Computed values

When ZrSiC2 (P3m1, No. 156) is calculated with PBEsol, the formation energy is 0.0 eV/atom. We ran PBEsol on CdSc2O4 (Fd-3m, No. 227) (remark: without LO-TO splitting) and found that its highest optical phonon frequency at Γ is 625 cm-1. When PdNiGeSi (Pmc21, No. 26) (uniaxial strain ε = -1.2% along [100]) is calculated with PET-OMat-S (machine-learned potential), the E_strain is 0.489 meV atom⁻¹ and the applied uniaxial stress (σ > 0 for tension) is -0.810 GPa. When Ag (I4/mmm, No. 139) is calculated with PBE+rVV10L, the density of states within about 0.2 eV of the Fermi energy is 0.269 states/eV per atom and the average vF is 14.12 10⁵ m/s.